DFT results

Sn2Ga2S5 [Pna2_1, no. 33] by r²SCAN + SOC → energy separation of the spin-split valence bands 1 meV, conduction-band spin splitting Δc 58 meV
Ca2BaF8 [C2/m, no. 12] by r²SCAN + SOC → energy separation of the spin-split valence bands 0.00 meV, linear spin-splitting coefficient for holes 0.00 eV Å, conduction-band spin splitting Δc 0.00 meV, spin-splitting coefficient α for conduction electrons 0.00 eV Å